Computed values

[r2SCAN+rVV10 shifted to the HSE06 gap] (NH₄)₂Cu(PO₃F)₂·2H₂O (C2/m, monoclinic): E_onset (direct absorption, α = 1/μm) = 5.37 eV, theoretical energy difference ΔE (absorption onset minus band gap) = 1.06 eV, E_onset (direct absorption, α = 10/μm) = 5.40 eV, direct contribution to the absorption coefficient at 589 nm = 0.00 per μm, ideal solar cell efficiency η (thickness L = 0.5 μm, direct absorption) = 0.0 %
[r2SCAN+rVV10 shifted to the HSE06 gap] KRb₂Cs₃H₆ (C2/m, monoclinic): E_onset (direct absorption, α = 1/μm) = 3.49 eV, theoretical energy difference ΔE (absorption onset minus band gap) = 0.05 eV, E_onset (direct absorption, α = 10/μm) = 3.99 eV, direct contribution to the absorption coefficient at 589 nm = 0.00 per μm, ideal solar cell efficiency η (thickness L = 0.5 μm, direct absorption) = 1.3 %
[r2SCAN shifted to the HSE06 gap + spin-orbit coupling] Ba₂O₂H₂IBr (P3m1, trigonal): E_onset (direct absorption, α = 1/μm) = 5.09 eV, theoretical energy difference ΔE (absorption onset minus band gap) = 0.66 eV, E_onset (direct absorption, α = 10/μm) = 5.62 eV, direct contribution to the absorption coefficient at 589 nm = 0.00 per μm, ideal solar cell efficiency η (thickness L = 0.5 μm, direct absorption) = 0.0 %
[r2SCAN+U shifted to the HSE06 gap] VSc₃Na₃O₈ (R3̄m, rhombohedral): E_onset (direct absorption, α = 1/μm) = 3.08 eV, theoretical energy difference ΔE (absorption onset minus band gap) = 0.11 eV, E_onset (direct absorption, α = 10/μm) = 4.79 eV, direct contribution to the absorption coefficient at 589 nm = 0.00 per μm, ideal solar cell efficiency η (thickness L = 0.5 μm, direct absorption) = 1.2 %